Calculated properties

When monoclinic In3GaAlSb5 (Cm, no. 8) is calculated with PBE, the formation energy per atom is -0.13 eV atom⁻¹.